crystal & symmetry & case & functional & remark & result \\
\hline
MgZnGe2O6 & R3, No. 146 & +1.5% biaxial strain in the (0001) plane & DFT (PBEsol) & - & mean atomic volume 10.1 Å³ per atom \\
Mn2PdZn & P4/mmm & - & rVV10 & - & average DOS within approximately ±0.4 eV of the Fermi level 0.860 states/eV per atom; maximum local spin moment 3.521 μB \\
AuTlI4 & P21/c & - & rev-vdW-DF2 & - & mean atomic volume 39.8 Å³ per atom \\
Sr2Zr2SSe5 & Amm2 & - & DFT (PBE) & doubtful & average DOS within approximately ±0.2 eV of the Fermi level 0.146 states/eV per atom \\
Mg3Zn2O5 & C2/m & -0.8% biaxial strain in the (001) plane & rigid-ion Morse (force field) & - & mean atomic volume 9.2 Å³ per atom \\
SnSi5C6 & P3m1, No. 156 & -3.6% biaxial strain in the (10-10) plane, other dimensions held & DFT (PBEsol) & - & energy difference ΔE with respect to the unstrained lattice 51.82 meV atom⁻¹; average in-plane stress (tensile positive) -21.90 GPa \\
ordered HgSe0.25Te0.75 & P-43m, No. 215 & -3.6% uniaxial strain along [111], other dimensions held & DFT (PBE) & - & average nearest-neighbor distance ⟨d_NN⟩ 2.757 Å; minimum distance from Se to its nearest neighbors 2.704 Å \\
A15 vanadium-gallium & Pm-3n, No. 223 & - & SCAN & - & average DOS within approximately ±0.2 eV of the Fermi level 1.212 states/eV per atom; spin polarisation near the Fermi level -41.02 %; maximum local spin moment 0.484 μB \\
LiCuMn4S8 & F-43m, No. 216 & - & SevenNet-l3i5 (machine-learned potential) & - & bulk elastic modulus 78 GPa \\
CdTiCl6 & - & nanosheet, +1.6% biaxial strain in its plane & PET-OMat-S (machine-learned potential) & without LO-TO splitting & highest-frequency Γ mode without LO–TO splitting 343 cm^-1 \\
WMoN2 & Pmm2 & +4.5% biaxial strain in the (010) plane, other dimensions held & r2SCAN meta-GGA & doubtful: it includes the strain energy of another functional's geometry & energy difference ΔE with respect to the unstrained lattice 123.8 meV atom⁻¹ \\
PtAl3 & R-3m, No. 166 & on the lattice of NiAl3 & DFT (PBE) & - & calculated energy gap 0.00 eV \\